Calculated properties

formula & symmetry & case & theory & remark & result \\
\hline
K2FeGeTe4 & I-42m & -1% uniaxial strain along [001] & mTASK & doubtful: the run may have ended in a false, metastable or unconverged electronic or spin state & highest spin magnetic moment among all atomic sites 3.612 Bohr magnetons \\
Cu$_2$CoSiSe$_2$Te$_2$ & C2 & - & mBEEF & not the ground state & highest spin magnetic moment among all atomic sites 2.312 Bohr magnetons \\
cupric molybdate-III & - & biaxially strained by -4.5% in the (010) plane, cell otherwise fixed & HSE06 & not the ground state & highest spin magnetic moment among all atomic sites 0.759 Bohr magnetons; elastic strain energy 42.67 meV atom⁻¹; mean in-plane stress σ$_∥$ (positive = tensile) -14.78 GPa \\
LiFeF$_4$ & Cmmm & [100] axis strained uniaxially by +0.8% & r2SCAN+rVV10 & - & highest spin magnetic moment among all atomic sites 4.116 Bohr magnetons; elastic strain energy 0.372 meV atom⁻¹; uniaxial stress σ (positive in tension) 1.399 GPa \\